DFT-PBEsol predicts that rhombohedral Sn3Si4Ge7 (space group R3m) has a mean atomic volume of 24.3 Å³/atom.

DFT-r2SCAN predicts that tetragonal BeAu2GeO4 (space group I-4) has a mass per unit volume of 9.330 g/cc, an average nearest-neighbor distance ⟨dNN⟩ of 1.851 Å, a lattice parameter a of 4.944 Å, a cell length c of 7.856 Å and an Au–neighbour distance averaged over the 4 closest atoms of 2.428 Å.